DFT results

At the PBEsol level, Cl diffusion along the Σ17 (410)[001] symmetric tilt grain boundary in fcc Cu (remark: the same calculation in r2SCAN missed its lab check) shows an energy of the substitutional Cl above the most stable state of Cl there of 0.22 eV, an energy of the pair of substitutional Cl and a vacancy on Cu sites above the most stable state of Cl there of 0.00 eV and an energy of the Cl interstitial or interstitialcy above the most stable state of Cl there of 0.40 eV.
At the r2SCAN level, Cl diffusion along the coincidence interface of Ru(0001) with Si-terminated 3C-SiC(111) (periodic interface cell with 4:3 surface cells, 30° between the lattices, SiC strain 1.4% × 1.4%) (remark: this method missed its lab check; an idealized interface) shows an energy of the substitutional Cl above the most stable state of Cl there of 0.00 eV, an energy of the pair of substitutional Cl and a vacancy on Ru sites above the most stable state of Cl there of 0.34 eV and an energy of the Cl interstitial or interstitialcy above the most stable state of Cl there of 2.19 eV.
According to PBEsol, in-plane Cl diffusion along the coincidence interface between Cu(111) and Si-terminated 3C-SiC(111) (periodic interface cell with 13:9 surface cells, 13.9° between the lattices, SiC strain -1.4% × -1.4%) (remark: the same calculation in r2SCAN missed its lab check; an idealized interface) has an energy of the substitutional Cl above the most stable state of Cl there of 0.00 eV, an energy of the pair of substitutional Cl and a vacancy on Cu sites above the most stable state of Cl there of 0.32 eV and an energy of the Cl interstitial or interstitialcy above the most stable state of Cl there of 2.14 eV.
According to r2SCAN, Cl diffusion along the coincidence interface of Mo(110) with N-terminated wurtzite AlN(000-1) (periodic interface cell with 6:5 surface cells, 19.5° between the lattices, AlN strain 1.4% × -0.6%) (remark: this method missed its lab check; an idealized interface) has an energy of the substitutional Cl above the most stable state of Cl there of 0.00 eV and an energy of the pair of substitutional Cl and a vacancy on Mo sites above the most stable state of Cl there of 0.01 eV.